| Compound | Space group | Theory | Result |
|---|---|---|---|
| cubic Li4BrCl3 | P-43m, #215 | DD-RSH-CAM with spin-orbit coupling | computed excess of the least direct gap over the band gap by DD-RSH-CAM 0.00 eV |
| CdBeAl2Se5 | P1 | r2SCAN+rVV10 | magnetic moment 0.00 μB per atom |
| monoclinic PtRhO2N | P21/c, #14 | r2SCAN | volume 10.4 Å³ per atom |
| Na2SnCl6 | P-31m | r2SCAN+rVV10 | volume 24.5 Å³ per atom |